Calculated properties

Within HSE06 with spin–orbit coupling, p-type conduction in hexagonal diamond Si in P6_3/mmc, #194 is found to have a peak relaxation-time-normalized power factor at 900 K with S at least 100 μV K⁻¹ in absolute value of 28 ×10¹⁰ W/(m K² s).

SrTiO3 in P2_1/m, #11 (temperature: 300 K) was studied in DFT-r2SCAN, where its lattice thermal conductivity (κl) along [100] equals 4.3 W/m-K, its κ_lat (b axis) equals 7.9 W/m-K and its κ_lat (c axis) equals 3.6 W/m-K. Measurements on SrTiO3 (Pm-3m) find a thermal conductivity of 11 W/(m K) (300 K). Measurements on SrTiO3 (cubic, Pm-3m) find a thermal conductivity of 12.5 W/(m K) (single crystal, 250 K).

Within r²SCAN+rVV10, ZnV2O2F8 in P-1, #2 is found to have a constant-volume specific heat (Cv, 298 K) of 0.724 J/(g K).

P-type conduction in Sc4Zr3O12 in P1, #1 was studied in r²SCAN with spin–orbit coupling (remark: The holes are so heavy that they may hop rather than move in bands, which the calculation assumes), where its peak thermoelectric power factor per relaxation time at 300 K equals 8.4 ×10¹⁰ W/(m K² s), its peak thermoelectric power factor per relaxation time at 600 K equals 9.9 ×10¹⁰ W/(m K² s) and its peak thermoelectric power factor per relaxation time at 900 K equals 10 ×10¹⁰ W/(m K² s).